Simulation summary

Crystal	Symmetry	System	Functional	Remark	Result
GeSnSSe3	-	sheet	PBEsol	-	mean distance to the nearest neighbour 2.536 Å; height between the outermost atoms 3.156 Å; lattice constant a 3.644 Å; lattice constant b 6.320 Å; mean distance from the Ge site to its 6 nearest neighbours 2.537 Å
hafnium dioxide	P42/nmc	-	PBEsol	doubtful	mean distance to the nearest neighbour 2.057 Å; shortest distance from Hf to another atom 2.057 Å
Ti3B2Si	P63/mmc	on the lattice of Ti3C2Si	PBE	-	mean distance to the nearest neighbour 2.239 Å; mean distance from the B site to its 6 nearest neighbours 2.181 Å
Zr4HfCN4	R3m	+3% (0001) biaxial strain, out-of-plane dimension fixed	PBE	-	mean distance to the nearest neighbour 2.327 Å; shortest distance from Hf to its first shell of neighbours 2.302 Å; longest distance from Hf to its first shell of neighbours 2.304 Å